LDA gives HfZrO4 [Pc] (-1% biaxial strain in the (100) plane) a unit-cell parameter a of 5.103 Å, a b lattice parameter of 5.107 Å, a cell parameter along the c axis of 5.168 Å, a density of 8.342 g/cm³, a mean nearest-neighbour (NN) spacing of 2.057 Å and a distance from oxygen to the closest atom in its first coordination shell of 2.026 Å.
GGA-PBEsol predicts that Ta2NbN3 (tantalum niobium nitride) [P-62m] (+2% axial strain in the [0001] direction) has a unit-cell parameter a of 5.165 Å, a cell parameter along the c axis of 5.909 Å, a density of 12.09 g/cm³, a mean nearest-neighbour (NN) spacing of 2.076 Å, a distance from tantalum to the closest atom in its first coordination shell of 2.029 Å and a maximum first-shell bond length around tantalum of 2.163 Å.
GGA-PBE gives a sheet of VSe2 a max. atomic spin moment ms of 0.996 μB.
MACE-MPA-0 (machine-learned potential) gives Fe2SnPb [P-6m2] (remark: without LO-TO splitting) a highest Γ-point phonon frequency of 201 cm⁻¹.
HSEsol predicts that Al2O3 (aluminum oxide) [P-4m2] has a calculated energy band gap of 1.59 eV. In the lab, Al2O3 (sapphire, R-3c) shows a band gap of 9.0 eV.
GGA-PBE predicts that Sc2InAl3N6 (scandium indium aluminum nitride) [Amm2] (remark: doubtful) has a maximum first-shell bond length around aluminum of 2.252 Å.
r²SCAN gives Fe13Mn3 intermetallic [P4/mmm] (remark: doubtful: the cell isn't fully relaxed) a V/N of 11.7 Å³/atom.
GGA-PBE gives a sheet of ZnSc2S4 a mean nearest-neighbour (NN) spacing of 2.397 Å, a vertical height h between the lowest and highest atoms of 9.458 Å, a unit-cell parameter a of 3.880 Å and a d_avg (Sc site to first-shell neighbours) of 2.551 Å.
PBE+D3(BJ) gives IrRu3 [Pm-3m] a ΔHf of 0.02 eV per atom.
PET-MAD-S 1.6 (machine-learned potential) gives WMoN (tungsten molybdenum nitride) [I4_1md] (-1% axial strain in the [110] direction) a V/N of 12.0 Å³/atom.
GGA-PBEsol gives Lu4IrCuZn2 intermetallic [R-3m] (remark: doubtful) a D(E) averaged from about 0.2 eV below to about 0.2 eV above EF of 0.425 states/eV per atom.
GGA-PBE predicts that GeO4Si [P2] (remark: doubtful) has a mh* (harmonic average over directions) of 5.186 m_e.
EAM (force field) gives AgAl intermetallic [R-3m] (+0.8% axial strain in the [0001] direction) (remark: doubtful: it relaxed to a cell whose proportions differ from the given one's by over 8%) a strain energy per atom of 0.322 meV/atom and an axial stress under uniaxial loading (tensile positive) of 0.764 GPa.
GGA-PBEsol gives Al3As4B [R3m] a V/N of 20.6 Å³/atom.
GGA-PBEsol gives Y3BiO4Se2 [Amm2] (+0.5% biaxial strain in the (010) plane) a mh* (harmonic average over directions) of 0.580 m_e, a strain energy per atom of 0.390 meV/atom and a half-trace of the in-plane stress tensor (compression negative) of 0.869 GPa.
LDA gives HfNb5CN5 [P3m1] (remark: doubtful: it includes the strain energy of another functional's geometry) a ΔHf of -1.59 eV per atom.